DFT results

Q: What does PBEsol give for the neutral V_Bi defect in KP2BiS6 (P2_1) (40-atom simulation cell)?
A: The net spin moment of the cell is 0.982 μB and the largest spin moment on one atom is 0.127 μB.